First-principles data

Task: estimate the DFT-r2SCAN result for Ba2Ag3In6 intermetallic (P-62m, No. 189).
Answer: reflectance (450 nm) 57 %, reflectance (550 nm) 58 %, reflectance (633 nm) 59 % and reflectance (650 nm) 61 %

Task: estimate the DFT-r2SCAN result for La2NiGa3 (Cm).
Answer: reflectance (450 nm) 54 %, reflectance (550 nm) 53 %, reflectance (633 nm) 53 % and reflectance (650 nm) 52 %

Q: What does r²SCAN+rVV10 give for Te3Se (C2/m)?
A: The reflectance (450 nm) is 92 %, the reflectance (550 nm) is 92 %, the reflectance (633 nm) is 92 % and the reflectance (650 nm) is 92 %.

Q: What does DFT-r2SCAN give for barium lanthanum oxide (Ba3LaO4) (C2/m, No. 12)?
A: The reflectance (450 nm) is 6 %, the reflectance (550 nm) is 2 %, the reflectance (633 nm) is 1 % and the reflectance (650 nm) is 3 %.

Q: What does DFT-r2SCAN give for La3Ir2Si3 (Cmcm)?
A: The reflectance (450 nm) is 47 %, the reflectance (550 nm) is 48 %, the reflectance (633 nm) is 46 % and the reflectance (650 nm) is 46 %.

Q: What does DFT-r2SCAN give for YNiGaAl3 intermetallic (Cmcm, No. 63)?
A: The reflectance (450 nm) is 57 %, the reflectance (550 nm) is 56 %, the reflectance (633 nm) is 58 % and the reflectance (650 nm) is 58 %.

Q: What does DFT-r2SCAN give for ScRh4ZnAl2 intermetallic (P4/mmm, No. 123)?
A: The reflectance (450 nm) is 43 %, the reflectance (550 nm) is 52 %, the reflectance (633 nm) is 49 % and the reflectance (650 nm) is 49 %.

Task: estimate the DFT-r2SCAN result for ScZn4Ga intermetallic (P6/mmm, No. 191).
Answer: reflectance (450 nm) 61 %, reflectance (550 nm) 61 %, reflectance (633 nm) 65 % and reflectance (650 nm) 66 %

Task: estimate the DFT-r2SCAN result for calcium gallium germanide (Ca2Ga3Ge) (Pmm2, No. 25).
Answer: reflectance (450 nm) 47 %, reflectance (550 nm) 50 %, reflectance (633 nm) 42 % and reflectance (650 nm) 41 %

Task: estimate the DFT-r2SCAN result for MoCo8 (I4/mmm).
Answer: reflectance (450 nm) 61 %, reflectance (550 nm) 62 %, reflectance (633 nm) 63 % and reflectance (650 nm) 63 %

Q: What does DFT-r2SCAN give for Ba2MgAgAu intermetallic (P4/nmm, No. 129)?
A: The reflectance (450 nm) is 69 %, the reflectance (550 nm) is 78 %, the reflectance (633 nm) is 77 % and the reflectance (650 nm) is 76 %.

Q: What does DFT-r2SCAN give for CaSc4Zn5 intermetallic (P4/mmm, No. 123)?
A: The reflectance (450 nm) is 46 %, the reflectance (550 nm) is 48 %, the reflectance (633 nm) is 49 % and the reflectance (650 nm) is 49 %.

Task: estimate the DFT-r2SCAN result for nickel platinum silicide (Ni2PtSi) (I4/mcm, No. 140).
Answer: reflectance (450 nm) 54 %, reflectance (550 nm) 60 %, reflectance (633 nm) 62 % and reflectance (650 nm) 61 %

Task: estimate the DFT-r2SCAN result for Sc2PdAl (P4/mmm).
Answer: reflectance (450 nm) 48 %, reflectance (550 nm) 49 %, reflectance (633 nm) 54 % and reflectance (650 nm) 55 %

Task: estimate the DFT-r2SCAN result for NiCu intermetallic (R-3m, No. 166).
Answer: reflectance (450 nm) 63 %, reflectance (550 nm) 66 %, reflectance (633 nm) 71 % and reflectance (650 nm) 71 %

Q: What does DFT-r2SCAN give for barium gold germanide (BaAuGe) (P63/mmc, No. 194)?
A: The reflectance (450 nm) is 44 %, the reflectance (550 nm) is 59 %, the reflectance (633 nm) is 53 % and the reflectance (650 nm) is 54 %.